Calculated properties

monoclinic zirconium oxide, yttrium–fluorine complex (Y$_{Zr}$–F$_{i}$), lowest formation energy configuration for each q / DD-r²SCAN (remark: not checked against measurements) / lowest eigenvalue of the elastic dipole tensor in charge state -2, with the Fermi level at the VBM (positive for lattice expansion) 8.8 eV / P$_{2}$ (principal elastic dipole components ordered P$_{1}$ ≤ P$_{2}$ ≤ P$_{3}$, positive = expansive), q = -2, E$_{F}$ = E$_{VBM}$ 10.9 eV / most positive principal value of the elastic dipole tensor for charge state -2, Fermi level pinned at the VBM (positive for an expansive defect) 17.2 eV
wurtzite ZnO with Co on 33.3% of the cation sites, stress-free, one quasi-random Zn32Co16O48 cell / GGA-PBEsol (remark: not checked against measurements; an electronic state is unsure) / a-axis lattice constant 3.214 angstrom / lattice constant c 5.203 angstrom
β-trisilicon tetranitride, substitutional technetium on the silicon site (Tc$_{Si}$), charge +2, spin 1/2, about Cs symmetry, nucleus: Si with 4 N at 1.70 to 1.81 Å, 3.09 Å from the atom with the most spin, mean of 2 alike / HSE (remark: the isotropic part lacks core polarization) / Fermi-contact hyperfine coupling a for silicon-29 -19.4 MHz / axial spin-dipolar term b of the ²⁹Si A-tensor (A∥ = a$_{iso}$ + 2b) -1.77 MHz
(2×1) Si(100) with F on every dimer atom, one each, etch step (*Ge)2(*SiF)SiF + F(g) → Si-F-Si, with the radical bridging the two atoms whose bond has parted (F• breaking the Si-Si dimer bond; Ge in place of two of the site's Si neighbours), surface unit cell of 1.18 nm² / HSE06-D3(BJ)//r²SCAN+rVV10 (remark: not checked against measurements; its electronic state is in doubt) / energy of reaction, separated reactants to product -3.51 eV
H$_{2}$O$_{2}$ cleavage of the Ga-N bond in GaF$_{2}$(H$_{2}$O)-NHGa(OH)$_{2}$(H$_{2}$O), a cluster model of GaN, in aqueous solution, with the O-O bond of H$_{2}$O$_{2}$ left intact, 3 additional explicit waters, etchant concentration 1 mol/L, via initial coordination of the entering group to the metal / ωB97M-V/SMD//B3LYP-D4 (remark: this method missed its lab check; includes the metal's uptake of water; the metal may hold too few waters; forms with a further bridge, which can be much lower, were left out) / relative Gibbs energy of the pre-reactive complex (25 °C, separated reactants as zero) -8.9 kJ/mol / Gibbs energy of the first transition state relative to the separated reactants (2 Ga-O bonds form and H transfer, 25 °C) 27.0 kJ/mol / intermediate free energy referenced to the free reactants (bond not yet broken, entering group other than water bonded to the metal, 25 °C) 1.7 kJ/mol / Gibbs free energy change ΔG on going from the separated reactants to the second TS (Ga–N scission) at 25 °C 63.7 kJ/mol / Gibbs free energy of the product complex relative to the separated reactants at 25 °C -17.6 kJ/mol
anatase titanium(IV) oxide, aluminum–nitrogen complex (Al$_{Ti}$–N$_{O}$), charge +1, spin 1/2, about Cs symmetry, nucleus: Ti with 6 O at 1.91 to 1.97 Å, 4.3 Å from the atom with the most spin, mean of 2 alike / r²SCAN on HSE06 geometries (remark: in a test radical the isotropic part was over 25% off the all-electron value) / ⁴⁷Ti isotropic hyperfine coupling constant -1.17 MHz / dipolar hyperfine constant T for ⁴⁷Ti (A∥ = a$_{iso}$ + 2T) -0.14 MHz
corundum (aluminium oxide), carbon–zinc complex (C$_{Al}$–Zn$_{Al}$), charge +3, spin 3/2, about C3 symmetry, nucleus: Al with 6 O at 1.81 to 1.98 Å, 1.94 Å from the atom with the most spin, mean of 3 alike / PBEsol on HSE06 geometries (remark: a state with opposed spins is lower; the ground state is unsure; the isotropic part lacks core polarization) / isotropic hyperfine parameter a for ²⁷Al -5.14 MHz / axial part b of the aluminum-27 hyperfine interaction (A∥ = A$_{iso}$ + 2b) 0.39 MHz
rhombohedral IGZO (ZnInGaO$_{4}$) in R3m, interstitial aluminum (Al$_{i}$), orientationally averaged, ordered configuration, 1×10²⁰ cm⁻³ defects in the +3 charge state, without scattering by free carriers / PBEsol (partly with r²SCAN force constants) + T-matrix and Boltzmann transport (remark: the same calculation in r2SCAN missed its lab check on dopants that give free carriers; the defect's scattering is probably a little low; the real, disordered material conducts heat much less well; probably a little high, from the phonon mesh) / drop in κ$_{lat}$ at room temperature 38 % / extra thermal resistivity at room temperature 27 m K/kW
reaction Ir(EtCp)(cod)* → Ir(cyclo[CCH2CH2CHCHCH2CH2CH])(EtCp)* + H* on Ir(211) precovered with 7.7 CO per nm², 1.82 nm² cell, cod: 1,5-cyclooctadiene / rev-vdW-DF2 (remark: this method missed its lab check on clean surfaces' barriers; the barrier may be too high, as the path starts above the reactants' lowest state; the clean surface was searched harder than the layer; it binds differently on the clean surface) / change in transition-state energy from the clean surface, with both energies relative to the gas 4.04 eV
single palladium adatom on a bare InP(110) surface / rev-vdW-DF2 (remark: the same calculation in r2SCAN+rVV10 missed its lab check on metal adatoms; the adatom is metastable, as it's lower once it enters or rearranges the surface; it lies within the top layers, so is no ordinary adatom) / adatom adsorption energy E$_{ads}$ (gas-phase atom as zero, negative if bound) -3.465 eV
reaction Ru(acac)2(CO)2* → Ru(acac)(CO)2* + acac* on Al-terminated RuAl(100) precovered with 2.5 CH3 per nm², 1.61 nm² cell, acac: acetylacetonate / r²SCAN+rVV10//rev-vdW-DF2 (remark: the same calculation in rev-vdW-DF2 missed its lab check on clean surfaces' barriers; the clean surface was searched harder than the layer; it binds differently on the clean surface) / change in transition-state energy from the clean surface, with both energies relative to the gas -0.10 eV
bare (10$\bar{1}$0) face of AlN, surface Al atom (bonded to 3 N, and to C of the adsorbate; 0.1 Å above the adsorbate-free surface's top heavy atom) beside reacted AlMe2(OiPr) (split into C4H10AlO (on Al and N) and CH3 (on Al)), coverage 0.59 × 10¹⁴ cm⁻² / r²SCAN ΔSCF on r²SCAN+rVV10 geometries (remark: its lab check passed, but had no case like this; other products may be lower) / Al 2p3/2 binding energy shift relative to the substrate peak -0.07 eV / initial-state contribution to the Al 2p3/2 core-level shift relative to the substrate peak -0.22 eV / relaxation contribution to the Al 2p3/2 chemical shift with respect to the substrate peak 0.15 eV
reaction [CH3][N]1[SiH2]2[N]([CH3])[C]12[CH3]* → cyclo[C(CH3)N(CH3)SiH2N(CH3)]* on Ni/Si-terminated NiSi(010) (axes b < a < c) / harmonic transition-state theory on r²SCAN+rVV10//rev-vdW-DF2 (remark: the same calculation in rev-vdW-DF2 missed its lab check on barriers; a bond is so stretched that an adsorbate may be little more than its pieces; further bonds break past the saddle) / 200 °C forward rate constant, log10(k/s⁻¹) 7.9 / 300 °C forward rate constant, log10(k/s⁻¹) 8.9 / 400 °C forward rate constant, log10(k/s⁻¹) 9.5
orthorhombic hafnium dioxide (HfO$_{2}$) in Pca2$_{1}$, yttrium–hydrogen complex (Y$_{Hf}$–H$_{i}$), charge +1, spin 1/2, about C1 symmetry, nucleus: Hf with 7 O at 2.05 to 2.22 Å, 2.15 Å from the atom with the most spin / PBEsol on HSE06 geometries (remark: the electron may be partly the host's own; the isotropic part lacks core polarization) / ¹⁷⁷Hf isotropic hyperfine parameter a$_{iso}$ -15.7 MHz / axial part (A∥ − A$_{iso}$)/2 of the ¹⁷⁷Hf hyperfine tensor 0.41 MHz
amorphous multicomponent oxide with In, Ga and Zn cations in a mole ratio of 1:1:4, metal with the most spin at an O vacancy holding one H (charge 0; with one electron trapped on metals) / HSE06 on r²SCAN geometries (remark: not checked against measurements; a learned potential made the glass; this method's Ga and In couplings were 30 to 70% too small in two measured radicals; the isotropic part lacks core polarization; such forms are almost never the stable ones; some sites may ionize in a larger cell; some sites have a separate and much higher structure than the next lower charge's) / Fermi contact hyperfine constant for ¹¹⁵In, mean of 4 cases where the site is In 5262 MHz / lowest ¹¹⁵In Fermi contact hyperfine coupling over 4 sites where the metal in question is In 2503 MHz / A$_{iso}$(¹¹⁵In) (max. of 4 sites where that metal is In) 7294 MHz / A$_{iso}$ of ¹¹⁵In, 1σ scatter over 4 sites where that is In 2073 MHz / mean isotropic ⁶⁹Ga hyperfine coupling constant over 5 sites where that is Ga 1879 MHz / isotropic ⁶⁹Ga hyperfine coupling, lowest of 5 sites where that is Ga 1277 MHz
gas-phase dissociative ionization e⁻ + Fe(dmbd)(CO)3 → Fe(CO)3⁺ + dmbd + 2 e⁻, dmbd: 2,3-dimethylbutadiene / r²SCAN-D4//ωB97X-D3(BJ) (remark: not checked against measurements) / 0 K thermochemical threshold energy 10.61 eV
cubic aluminium arsenide (AlAs) in F$\bar{4}$3m, primary knock-on aluminum atom, PKA bonded to 4 As, 144-atom supercell, T = 0 K, recoil about 3° off [$\bar{1}$$\bar{1}$$\bar{1}$] and 68° from the direction to a bonded neighbor, impact parameter 2.1 Å with the As atom 4.2 Å ahead, single trajectory at a PKA energy of 9.09 eV / r²SCAN (remark: not checked against measurements) / excess energy of the relaxed damaged cell over the undamaged cell 5.43 eV
monoclinic YAl$_{3}$N$_{4}$ in Cm, substitutional barium on the aluminum site (Ba$_{Al}$), alloy with ordered site occupancy, 2a crystallographic site with 4 adjacent nitrogen atoms, 1.96 Å away on average / r²SCAN / Bader charge on Ba for defect charge state q = -1 1.30 e
gaseous Co(acac)3, name: tris(acetylacetonato)cobalt / G0W0@ωB97X-D3(BJ)//ωB97X-D3(BJ) (remark: not checked against measurements) / E$_{B}$ of occupied level 7 (numbered from the HOMO, degenerate levels grouped) 10.7 eV / E$_{B}$ of occupied level 8 (numbered from the HOMO, degenerate levels grouped) 10.9 eV / E$_{B}$ of occupied level 9 (numbered from the HOMO, degenerate levels grouped) 11.8 eV / E$_{B}$ of occupied level 10 (numbered from the HOMO, degenerate levels grouped) 12.3 eV / E$_{B}$ of occupied level 11 (numbered from the HOMO, degenerate levels grouped) 12.7 eV / E$_{B}$ of occupied level 12 (numbered from the HOMO, degenerate levels grouped) 12.7 eV
hydroxylated wurtzite ZnO(10-10), with 3.0 terminal OH, 3.0 bridging OH and 3.0 H2O per nm², surface O atom (bonded to 2 H; accepting an H bond from O, donating an H bond to O, donating an H bond to S; 0.7 Å above the adsorbate-free surface's top heavy atom) beside reacted EtSH (split into C2H5S (on Zn) and H2O (with OH from the slab, with no bond to the surface)), coverage 0.75 per nm² / r²SCAN+rVV10 (remark: other products may be lower) / minimum bond distance r$_{min}$(O–H) 0.98 angstrom / longest O–H bond length 0.99 angstrom / H···acceptor distance of the hydrogen bond accepted from O 1.58 angstrom / H···O distance as donor D in D–H···O 1.75 angstrom / H···S distance as donor D in D–H···S 2.18 angstrom
aqueous Ga(OH)$_{2}$(H$_{2}$O)-PH$_{2}$ + HF reaction (Ga–P cleavage, GaP cluster model), no further explicit solvent waters, etchant at 1 M, metal binds the new group first / LC-ωPBE-D3(BJ)/SMD//B3LYP-D4 (remark: this method missed its lab check; in ωB97M-V/SMD it lies below a neighboring minimum, so is no barrier from that side; includes the metal's uptake of water; the metal may hold too few waters) / free energy of the third transition state (Ga-P bond breaking) with respect to the isolated reactants at 25 °C -31.6 kJ/mol
amorphous In-Ga-O with In:Ga = 2:1, O atom (bonded to 1 In and 2 Ga at 1.85 to 2.18 Å), defect-free, melt-quenched sample 8 / r²SCAN (remark: such values missed their lab check; a learned potential made the glass) / ¹⁷O NMR quadrupolar coupling parameter C_Q 6.91 MHz / asymmetry parameter of the nuclear quadrupole interaction 0.19
amorphous Hf$_{41}$Si$_{11}$N$_{48}$ with one added K atom, geometry-optimized from the largest cavities, site average / RPBE on r²SCAN geometries (remark: the same calculation in r2SCAN missed its lab check; a learned potential made the glass; other atoms move most in some hops; single hops understate the barrier to diffusion) / lowest single-hop migration barrier 0.93 eV / E$_{sol}$(TS) of the lowest-barrier hop, ref. bulk K 2.95 eV
cubic cobalt metal (Co) in Fm$\bar{3}$m, Cu solute atom at the (111) surface, Cu substituting for a mid-terrace surface Co atom on unreconstructed vicinal (332), close-packed B-type steps (triangular microfacet), terrace width 11.3 Å, one Cu per 7.3 Å of step / GGA-PBEsol / height h above the ideal (unrelaxed) terrace 0.11 angstrom / shortest copper-cobalt distance 2.45 angstrom